HSE06-D3(BJ)//r2SCAN+rVV10 run on α-cristobalite SiO2(101) with 4.9 single silanols per nm², reaction Mo(CO)6 → Mo(CO)5* + CO (neutral ligand's displacement), 1.63 nm² cell (remark: not checked against measurements) finished: binding energy before reaction (negative if bound) = -0.61 eV, reaction energy after desorption of the gaseous product, relative to the separated reactants = 0.34 eV, reaction energy from separated reactants to adsorbed products, before desorption = 0.14 eV, energy needed to release the adsorbed product into the gas phase = 0.20 eV
HSE06-D3(BJ)//r2SCAN+rVV10 with a CCSD(T) cluster correction run on otherwise H-terminated Si(001)-(2×1), reaction Si3H8(g) → Si2H5* + SiH3* (dissociative adsorption) at the two atoms of one dimer (bare Si and bare Si), 2.36 nm² cell (remark: not checked against measurements) finished: binding energy before reaction (negative if bound) = -0.64 eV, energy change on going from the separated reactants to the product = -2.92 eV
ωB97M-V//r2SCAN+rVV10 with a CCSD(T) cluster correction run on otherwise H-terminated Si(001)-(2×1), reaction SiH3CH3(g) → SiH2CH3* + H* (dissociative adsorption) at the two atoms of one dimer (bare Ge and bare Ge), 2.36 nm² cell (remark: not checked against measurements) finished: binding energy before reaction (negative if bound) = -0.45 eV, energy change on going from the separated reactants to the product = -1.97 eV